Ga3AlPAs3 [Pc], Hg substituting for Al, 1 in 4 by DFT-PBEsol => substitution energy 1.28 eV
SrRh2B2N [I4/mmm], K at the Sr position (KSr), 1 out of 5 by DFT-r2SCAN => substitution energy 2.51 eV
In3GaAs4 [Pmm2], Si substituting for In (site 2 of 2), 1 in 12 by PET-OMAD-S (machine-learned potential) => substitution energy 0.56 eV
HfTaVSi6 [P2], As at the Si position (As_Si) (next to 1 Hf, 5 Si, 1 Ta and 3 V), 1 out of 24 by OFR2 (remark: doubtful: it includes the strain energy of another functional's geometry) => substitution energy 0.21 eV
Ba2Zn6Sn3 [P31m], La at the Ba position (LaBa), 1 out of 6 by optB88-vdW (remark: doubtful: it includes the strain energy of another functional's geometry) => substitution energy 0.04 eV
stannic sulfide [R-3m], W at the Sn position (WSn) (site 1 of 2), 1 out of 12 by PET-OMAD-S (machine-learned potential) (remark: doubtful: it includes the strain energy of another functional's geometry) => substitution energy 0.06 eV
LiCa3SbO6 [R-3c], Ge at the Sb position (GeSb), 1 out of 4 by MACE-MPA-0 (machine-learned potential) => substitution energy -0.06 eV
Zn7Al [Fm-3m], Ge at the Al position (GeAl), 1 out of 4 by DFT (LDA) (remark: doubtful: it includes the strain energy of another functional's geometry) => substitution energy 0.59 eV
ordered Mg0.25Cd0.25Zn0.5Se [Pmm2], Hg at the Mg position (HgMg), 1 out of 4 by DFT-PBEsol => substitution energy 2.04 eV
CdZn3S2Te2 [Cm], Ga substituting for Zn (site 6 of 6), 1 in 12 by MACE-MPA-0+D3(BJ) (machine-learned potential) => substitution energy 0.63 eV
CaC2-type yttrium dicarbide, P at the C position (PC), 1 out of 16 by DFT-PBEsol => substitution energy 0.40 eV
scrutinyite (plumbic oxide), Al at the Pb position (AlPb), 1 out of 8 by DFT-HSE06 (remark: doubtful: it includes the strain energy of another functional's geometry) => substitution energy -3.54 eV
Ti4VC2N3 [R3m], Sn at the Ti position (Sn_Ti) (site 1 of 4), 1 out of 16 by SevenNet-0 (machine-learned potential) => substitution energy 5.25 eV
Pd5Ag2Te [I4mm], Br substituting for Te, 1 in 4 by DFT-r2SCAN => substitution energy 1.73 eV
Y3NiAl3Ge2 [P31m], Si at the Ge position (SiGe), 1 out of 6 by DFT-HSE06 => substitution energy 0.16 eV
HfNi2As2 [P-3m1], Co at the Ni position (CoNi), 1 out of 12 by MACE-MPA-0 (machine-learned potential) => substitution energy 0.23 eV
In4Al2NP5 [Pm], Sn at the P position (SnP) (site 4 of 5), 1 out of 10 by DFT-HSE06 (remark: doubtful: it includes the strain energy of another functional's geometry) => substitution energy 2.56 eV
CaZnSbH [R3m], S at the Sb position (SSb), 1 out of 8 by DFT-HSE06 (remark: doubtful: it includes the strain energy of another functional's geometry) => substitution energy 0.00 eV
MgSn2 [R32], Zn at the Mg position (ZnMg), 1 out of 8 by DFT (LDA) (remark: doubtful: it includes the strain energy of another functional's geometry) => substitution energy 0.57 eV
B2 PdAl, Ti at the Al position (TiAl), 1 out of 16 by MACE-MPA-0 (machine-learned potential) => substitution energy 0.77 eV
Ti2Ag [I4/mmm], In at the Ti position (InTi), 1 out of 18 by DFT-PBEsol => substitution energy -0.05 eV
β-PbO [Pbcm], Si substituting for Pb, 1 in 16 by BEEF-vdW (remark: doubtful: it includes the strain energy of another functional's geometry) => substitution energy -1.08 eV
IrGe4 [P3121], Sn at the Ir position (SnIr), 1 out of 6 by DFT-PBEsol => substitution energy 3.02 eV
Ca2Pd [P31m], Ni at the Pd position (NiPd) (site 2 of 2), 1 out of 9 by DFT-r2SCAN => substitution energy 1.73 eV
wurtzite boron monophosphide, Cr at the B position (CrB), 1 out of 36 by DFT-r2SCAN => substitution energy 3.84 eV
Co3Sn7 [Im-3m], Ga substituting for Sn (7-fold site), 1 in 28 by DFT-r2SCAN (remark: doubtful) => substitution energy -0.48 eV
Ni3Au5 [Cmmm], Ag at the Au position (AgAu) (site 1 of 3), 1 out of 20 by DFT-PBEsol => substitution energy -0.01 eV
ordered CdSe0.75Te0.25 [Pm], As at the Se position (AsSe) (site 3 of 3), 1 out of 12 by r²SCAN+D3(BJ)-ATM (remark: doubtful: it includes the strain energy of another functional's geometry) => substitution energy 2.19 eV
SrMnF5 [C2/c], Br at the F position (BrF) (site 1 of 3), 1 out of 20 by GAM (remark: not the ground state; doubtful: it includes the strain energy of another functional's geometry) => substitution energy 3.09 eV
Na2GeSe3 [P21/c], P at the Se position (PSe) (site 2 of 3), 1 out of 12 by DFT-r2SCAN => substitution energy 2.34 eV
LaSbP2 [Cm], Ba at the La position (BaLa), 1 out of 9 by DFT-PBEsol => substitution energy 1.78 eV
Hf3Zn3N [Fd-3m], S at the N position (SN), 1 out of 4 by MACE-MPA-0 (machine-learned potential) => substitution energy 1.51 eV